Calculated properties

Compound & Space group & System & Theory & Remark & Result \\
\hline
initially bare rutile TiO2(110), after replacing 5.2 O per nm² by S & - & reaction O(surface) + H2S(g) → S(surface) + H2O(g), 1.15 nm² supercell & RPBE//r2SCAN+rVV10 & not checked against measurements; sensitive to the slab's thickness & average reaction energy from zero to this coverage 0.86 eV; interval-averaged reaction energy (coverage from 3.5/nm² to the current coverage) 0.98 eV \\
clean m-HfO$_{2}$(001) & - & surface Hf atom (bonded to 6 O and H; 1.0 Å below the adsorbate-free surface's top heavy atom) beside reacted SiH3(NiPr2) (split into C6H16NSi (on Hf and O) and H (on Hf)), at a coverage of 0.95/nm² & HSE06 ΔSCF on r2SCAN+rVV10 geometries & its lab check passed, but had no case like this; the surface is metastable, as it has a lower form; its calibration, in a metal, may not carry over; other products may be lower; less sure for a transition metal in a compound & Hf 4f7/2 core-level binding energy (CLBE, from the surface's pre-adsorption vacuum level, aligned to one measured peak) 21.87 eV \\
Mo$_{3}$Si & No. 223 & cadmium diffusion via vacancies, Mo-site substitutional–vacancy pair, vacancy also on the Mo site & DFT-r2SCAN & not checked against measurements & vacancy–solute binding energy, positive for attraction 1.64 eV \\
ZrSiO4 & I41/amd & N on O's site next to a vacancy of O, charge 0, spin 1/2, about Cs symmetry, nucleus: Zr with 6 O at 2.07 to 2.27 Å and 1 N at 2.12 Å, 3.06 Å from the atom with the most spin & DFT-HSE06 & this charge is never the stable one & f-orbital spin population in the atom's PAW sphere 0.001 electrons \\
polar orthorhombic (Pca21) HfO2 with La on 6.25% of the cation sites and Ta on 6.25% of the cation sites & - & (001) film at -2% biaxial strain, one quasi-random Hf28La2Ta2O64 cell, uniform polarization reversal with the polar and spacer layers swapping roles & r2SCAN+rVV10 & - & transition-state volume per cation 32.82 Å³; calculated electronic band gap (at the transition state) 4.28 eV \\
AlN & - & titanium–carbon complex (Ti$_{\mathrm{Al}}$–C$_{\mathrm{N}}$), charge +1, spin 1/2, about C3v symmetry, nucleus: Al with 4 N at 1.89 to 1.90 Å, 4.32 Å from the atom with the most spin, mean of 6 alike & PBEsol on HSE06 geometries & the isotropic part lacks core polarization & ²⁷Al Fermi contact coupling A$_{iso}$ -0.48 MHz; b(²⁷Al) = (A$_{∥}$ − A$_{iso}$)/2 0.68 MHz \\
gas-phase reaction RuClF(CO)3 + HF → RuF2(CO)3 + HCl & - & - & ωB97M-V//ωB97X-D3(BJ) & this method missed its lab check on transition metals' reaction enthalpies & ΔH$_{rxn}$ at 298 K 52.5 kJ mol⁻¹; Gibbs free energy of reaction at 100 °C and 1 bar 53.3 kJ mol⁻¹; Gibbs free energy of reaction at 200 °C and 1 bar 53.4 kJ mol⁻¹; Gibbs free energy of reaction at 300 °C and 1 bar 53.4 kJ mol⁻¹; Gibbs free energy of reaction at 400 °C and 1 bar 53.5 kJ mol⁻¹ \\
sinoite (N$_{2}$OSi$_{2}$) & - & chromium atom occupying a silicon lattice site, spin magnetic moments of 3 and 4 μB in charge states -3 and -4, respectively & DFT-r2SCAN & one charge is never the lowest (negative U); the same atoms are lower as another defect; the spin is unsure; an unsure charge correction; one charge would lose its carrier to a band; such barriers missed their lab check, and real ones can be far lower & classical electron trapping barrier from configuration-coordinate potential energy curves, defect charge -3 before capture 0.20 eV; ΔE$_{b}$ for e⁻ capture (Marcus), initial charge state -3 0.20 eV \\
gaseous Si(OMe) & - & name: methoxosilicon & binary-encounter-Bethe (BEB) theory on G0W0 levels//ωB97X-D3(BJ) & this method missed its lab check & maximum total ionisation cross section by electron impact 8.51 Å² \\
Si$_{2}$Ti & No. 63 & He bound to the Si vacancy, most favorable of the nonequivalent Si sites, He surrounded by 6 Ti and 6 Si atoms & RPBE on rescaled r2SCAN geometries & not checked against measurements & binding energy E$_{b}$ between the vacancy and the He interstitial (zero-point vibrations omitted, positive if binding is favourable) 2.22 eV; trapping energy of interstitial helium at the vacancy (positive if trapping is favourable, including r2SCAN zero-point energy) 2.27 eV \\
rutile TiO2 with 4 P for Ti and 1 Ti vacancy in 12 formula units & - & lowest arrangement found, stress-free, space group C2 & DFT-PBEsol & not checked against measurements; the rutile cell is partly reconstructed & lowest zone-centre optical mode frequency (35-atom cell, LO–TO splitting neglected) 74 1/cm; highest optical phonon frequency at q = 0 (35-atom cell, no non-analytical correction) 1151 1/cm \\
In-Ga-Zn oxide (amorphous, 2:1:3 metal atomic ratio) & - & O atom (neighbours In at 2.07 Å (which has 5 O), In at 2.12 Å (4 O), In at 2.16 Å (5 O); 2.63 Å from the defect) at interstitial H (charge -1; as H on metal; nearest metals Ga at 1.6 Å, In at 2.1 Å, In at 2.9 Å, Zn at 3.4 Å and Ga at 3.7 Å) & LAK ΔSCF on r2SCAN geometries & not checked against measurements; a learned potential made the glass; usually not the lowest form at this charge; includes a lasting rearrangement of the glass; without the cell's charged background, about 0.2 eV higher per unit of positive charge & O 1s XPS binding energy shift vs. the mean over O atoms in the defect-free film -0.90 eV \\
antipolar orthorhombic (Pbca) HfO2 with Sr on 3.12% of the cation sites and Nb on 6.25% of the cation sites & - & stress-free, one quasi-random Hf29Nb2SrO64 cell & r2SCAN+rVV10 & - & cell volume normalised by the number of cation sites 33.05 Å³ \\
clean Si(001)-(2×1) surface with As as the topmost atomic layer & - & reaction In (adatom) + As (top layer) → In (top layer) + As (adatom) (an adatom's exchange into the top layer), 2.36 nm² supercell & r2SCAN+rVV10 & - & E$_{ZPE}$(TS) − E$_{ZPE}$(initial state) -0.01 eV; zero-point vibrational contribution to the energy of reaction 0.00 eV \\
gaseous Zn(dmp)2 & - & name: bis(3-dimethylaminopropyl)zinc & ωB97M-V//ωB97X-D3(BJ) & not checked against measurements & ionisation energy (vertical) 7.53 eV; adiabatic ionisation potential (AIP) 6.56 eV \\
the reaction MoO2Br2* → MoO2Br* + Br* on Mo(321) precovered with 10.8 O per nm² & - & 1.11 nm² cell & rev-vdW-DF2 & this method missed its lab check on clean surfaces' barriers; the layer rearranges into a higher form than its reference, and a lower one may exist; the clean surface's value is doubtful & TS energy shift, covered minus clean surface, gas-referenced 3.47 eV \\
SiH$_{3}$Cl(ads) → SiH$_{2}$Cl(ads) + H(ads) on Si-terminated RhSi(011), MnP structure with axes b < a < c, at an Cl precoverage of 8.8 nm⁻² & - & supercell area of 1.58 nm² & harmonic transition-state theory on rev-vdW-DF2 & this method missed its lab check on clean surfaces' barriers & log10 of the rate constant of the forward reaction in s⁻¹ at 200 °C 5.4; log10 of the rate constant of the forward reaction in s⁻¹ at 300 °C 6.3; log10 of the rate constant of the forward reaction in s⁻¹ at 400 °C 7.0; log10 of the reactive sticking probability at 300 °C, assuming no blocking by the layer -7.0 \\
wurtzite BeO & - & hydrogen–vacancy complex (H$_{\mathrm{i}}$–V$_{\mathrm{O}}$), charge -3, C1 symmetry, local vibrational mode: the 3rd highest of 3, a bend or wag of H across its bonds to Be and Be & PBEsol at r2SCAN's lattice & - & harmonic wavenumber for a supercell of 104 lattice sites with single-k-point sampling 1149 1/cm \\
dissociation of adsorbed CH$_{3}$OH into adsorbed CH$_{3}$O and H on CH$_{3}$-precovered Ru(0001) (5.9 CH$_{3}$ per nm²) & - & supercell area of 1.02 nm² & RPBE//rev-vdW-DF2 & any barrier to entering the layer is left out & transition-state energy referenced to the vapor-phase reactant 0.79 eV \\
In-Ga-Zn oxide (amorphous, 2:2:1 metal atomic ratio) & - & O atom (neighbours Zn at 1.90 Å (which has 3 O), In at 2.05 Å (5 O), Zn at 2.09 Å (4 O)), pristine, quenched model 7, 1 eV broadening, energies calibrated against the measured ZnO peak & LAK with a full core hole on r2SCAN geometries & not checked against measurements; a learned potential made the glass & O K-edge XAS peak cross-section (1st of 4 peaks) 0.90 Mb; cross section at the 2nd of 4 maxima in the O K-edge NEXAFS 0.66 Mb; peak absorption cross section σ$_{peak}$ at the oxygen K edge (3rd peak out of 4) 0.61 Mb; photoabsorption cross-section σ at O K-edge peak 4 of 4 0.42 Mb \\
the aqueous cleavage of the Si-O bond of Si(OH)2F-OSi(OH)3 (a cluster model of SiO2) by water & - & 6 further explicit waters, in pure water, associative path & r2SCAN-D4/SMD//B3LYP-D4 & this method missed its lab check; in ωB97M-V/SMD it lies below a neighboring minimum, so is no barrier from that side & G$_{rel}$ of the 2nd TS (H transfer, 25 °C, reference: reactants at infinite separation) 19.9 kJ mol⁻¹; relative Gibbs energy of TS4 (Si-O bond breaking, 25 °C, separated reactants set to zero) 29.8 kJ mol⁻¹ \\
GaInO$_{4}$Zn & No. 160 & silicon atom occupying a gallium lattice site, modeled as ordered, q = +1 defects at 1E20/cm³, no phonon scattering by electrons or holes & r2SCAN + T-matrix and Boltzmann transport & this method missed its lab check on dopants that give free carriers; the real, disordered material conducts heat much less well & average phonon-defect scattering rate at 1 THz due to the mass difference only 0.033 ns⁻¹; average phonon-defect scattering rate at 1.5 THz due to the mass difference only 0.18 ns⁻¹ \\
reaction Ir(EtCp)(cod)(g) + 30 HCOOH(g) → Ir(s) + 45 CO(g) + 51/2 H2(g) + 15 H2O(g) & - & cod: 1,5-cyclooctadiene & ωB97M-V with measured sublimation enthalpies & this method missed its lab check & reaction enthalpy ΔH at T = 298 K 29.45 eV \\
the transition state for diffusion of B into the stepped Rh(211) surface & - & 1.4 B atoms/nm², between its most stable site up to 2.15 Å deep and that 2.15 to 4.3 Å deep & rev-vdW-DF2 & - & largest host-lattice atomic displacement u$_{max}$ 0.85 angstrom; energy cost of distorting the host lattice 2.22 eV \\
thermal ALD of Ni2Al3 on Al-terminated Ni2Al3(10-11) from NiCp(NO), then Al(CH3)3, then H2 & - & doses: 10 Pa for 2 s then 100 Pa for 10 s then 100 Pa for 10 s, with 5 s purges & a mean-field microkinetic model on rev-vdW-DF2 (worse than guessing on published processes) & this model missed its lab check; growth from the precursor alone may be false; the model has no sink for the precursor's carbon, so any that stays limits growth; saturation is unsure, as dense layers rebuild the surface; no growth of Ni2Al3, with solid AlN favoured; that may be false, as this functional puts deposition too far uphill; the co-reactant alone keeps depositing its own metal; not yet steady & net number of Al atoms deposited per unit area per cycle at 400 °C 0.052 atoms/nm²; net number of Ni atoms deposited per unit area per cycle at 400 °C 0.00 atoms/nm² \\
t-Hf$_{0.5}$Zr$_{0.5}$O$_{2}$ (112) slab in vacuum (P42/nmc, 8 cation layers) & - & indexed using lattice parameters 3.6, 3.6 and 5.2 Å, Hf planes alternating with Zr planes, 3 O-to-NH exchange(s) per 37 Å² on each of the two surfaces & r2SCAN on r2SCAN+rVV10 geometries & not checked against measurements; it may have no barrier to the lower form; only metastable & surface formation energy (mean of both faces, relative to the crystal and free NH3 and H2O at 0 K) 2.88 J/m^2; energy measured from bulk monoclinic (P21/c) and reservoirs of free NH$_{3}$ and H$_{2}$O at 0 K 938.2 meV per cation \\
amorphous In-Ga oxide (In:Ga = 1:5) & - & O atom (neighbours Ga at 1.84 Å (which has 5 O), Ga at 1.87 Å (4 O), Ga at 1.97 Å (6 O)), defect-free, quenched sample 8 & r2SCAN ΔSCF & not checked against measurements; a learned potential made the glass & O 1s XPS binding energy shift vs. the mean over O atoms in the defect-free film -0.11 eV \\
the reaction AlH(CH3)2* → Al(CH3)2* + H* on Al-terminated Al3Ta(110) precovered with 8.6 CH3O per nm² & - & 1.4 nm² cell & optB88-vdW//rev-vdW-DF2 & the same calculation in rev-vdW-DF2 missed its lab check on clean surfaces' barriers; the layer has a lower arrangement that the search missed; the surface itself rearranges; the layer rearranges into a higher form than its reference, and a lower one may exist; the barrier may be too low, as DFT didn't follow the whole path; any barrier to entering the layer is left out & transition-state energy referenced to the vapor-phase reactant -0.30 eV \\
pristine bixbyite-type In$_{2}$O$_{3}$(111) & - & F atom (bonded to Mo, and to In of the surface; one of 2 alike) of intact adsorbed MoF6, at a coverage of 0.56/nm² & PBEsol ΔSCF on r2SCAN+rVV10 geometries & its lab check passed, but had no case like this; partly dissociated, with a bond stretched by over 18%; at best metastable, as a reacted form is lower; a bond of the surface opens & F 1s core-level binding energy (CLBE, from the surface's pre-adsorption vacuum level, aligned to one measured peak) 689.03 eV \\
Si & Fd-3m & cleavage through a sheet of interstitial Fe in the (111) plane, 1.95 Fe per nm² or 1 per 4 primitive cells of the plane, neutral cell, cut between atomic planes 2.36 Å apart & DFT-r2SCAN & not checked against measurements & change in unrelaxed cleavage energy per Fe atom with respect to the pristine crystal -0.95 eV; σ$_{max}$ of the rigid traction–separation curve 19.6 GPa; change in peak cohesive stress (σ$_{max}$ − σ$_{max}$,pure)/σ$_{max}$,pure -11.8 % \\
gas-phase ligand-exchange reaction Ta(N(CH$_{3}$)$_{2}$)5 + BH$_{3}$ → TaH(N(CH$_{3}$)$_{2}$)4 + BH$_{2}$N(CH$_{3}$)$_{2}$ & - & - & transition-state theory with Eckart tunneling on ωB97M-V//ωB97X-D3(BJ) & not checked against measurements; in ωB97M-V at 300 °C it's limited by collisions, so only an upper bound; overstated, as the saddle lies below the reactants & log₁₀ of the rate coefficient in cm³ molecule⁻¹ s⁻¹ at 100 °C in the high-pressure limit -9.2; log₁₀ of the rate coefficient in cm³ molecule⁻¹ s⁻¹ at 200 °C in the high-pressure limit -9.2; log₁₀ of the rate coefficient in cm³ molecule⁻¹ s⁻¹ at 300 °C in the high-pressure limit -9.1; log₁₀ of the rate coefficient in cm³ molecule⁻¹ s⁻¹ at 400 °C in the high-pressure limit -9.1 \\
CH$_{3}$C(CH$_{2}$)CH$_{3}$ adsorbate on NiAl(100), Al-terminated & - & - & optB88-vdW//rev-vdW-DF2 & the same calculation in rev-vdW-DF2 missed its lab check on binding energies & harmonic ΔG$_{ads}$ at 200 °C, 10 Pa -0.39 eV; harmonic ΔG$_{ads}$ at 300 °C, 10 Pa -0.12 eV; harmonic ΔG$_{ads}$ at 400 °C, 10 Pa 0.14 eV \\